First-principles data

[r2SCAN molecular dynamics] fluorinated monoclinic HfO2(-111), with 18.3 F per nm², one impact of a neutral 25 eV Ar atom, incident at 55° from the normal, on a line that passes 1.85 Å from F 1.2 Å above the top and 0.91 Å from F 0.9 Å above the top, slab at 0 K (remark: not checked against measurements; the total energy wasn't well conserved; one trajectory, not a mean): kinetic energy of the reflected Ar = 3.09 eV, share of its energy that the reflected Ar keeps = 12.3 %